Computed values

* cubic copper trifluoride (Im-3): HSE06 DOS within ~0.4 eV of EF 0.234 states/eV per atom
* monoclinic Pt4Sr2Si3 (C2), Pt(Si)^0 center (4-fold site), 36-atom host supercell: GGA-PBEsol DOS within ~0.4 eV of EF 0.529 states/eV per atom
* Fe3Al2Ge (P63/mmc): GGA-PBEsol DOS within ~0.4 eV of EF 0.610 states/eV per atom, electron spin polarization in an energy window around EF -40.65 %, shear modulus (VRH average) 74.98 GPa, Young's modulus (Voigt–Reuss–Hill average) 197.4 GPa, elastic stiffness constant C11 307.3 GPa, elastic stiffness constant C12 120.7 GPa
* rhombohedral Ag3Pt2 (R-3m), Zn(Ag) center (next to 6 Ag and 6 Pt), 1-in-21 replacement: r²SCAN DOS within ~0.4 eV of EF 0.370 states/eV per atom
* trigonal Cu7Co7Ru2 (P3m1), Fe(Co) center (site 6 of 7), 4.76% Fe-doped: r²SCAN DOS within ~0.4 eV of EF 0.641 states/eV per atom, electron spin polarization in an energy window around EF -37.71 %, total spin moment per cell 39.18 μB, maximum atom-resolved spin moment 3.074 μB
* hexagonal VNbTa4N6 (P-6), v(Ta)^0 center (site 2 of 3), 36-atom host supercell: r2SCAN-L DOS within ~0.4 eV of EF 0.246 states/eV per atom
* monoclinic Mo5WC3 (Cm): GGA-PBEsol DOS within ~0.4 eV of EF 0.517 states/eV per atom
* monoclinic Sn2Ge7C3 (Cm), Si(C) center (site 2 of 3), 1-in-9 replacement: HSE06 DOS within ~0.4 eV of EF 0.036 states/eV per atom
* cubic Tl2AgPdCl6 (Fm-3m), V(Tl)^0 center, 40-atom host supercell: HSE06 (remark: doubtful: the run may have ended in a false, metastable or unconverged electronic or spin state) DOS within ~0.4 eV of EF 0.217 states/eV per atom
* tetragonal Ga4Fe4Y3 (I-42m), Ga(Fe)^0 center, 33-atom host supercell: r²SCAN DOS within ~0.4 eV of EF 0.639 states/eV per atom, electron spin polarization in an energy window around EF -18.03 %, maximum atom-resolved spin moment 2.646 μB
* orthorhombic W2MoO8 (Amm2), vanadium replacing W (7-fold site), 1-in-6 replacement: SOGGA11 DOS within ~0.4 eV of EF 0.244 states/eV per atom
* tetragonal Ru5Zr4Y (P4/mmm): GGA-PBEsol DOS within ~0.4 eV of EF 0.334 states/eV per atom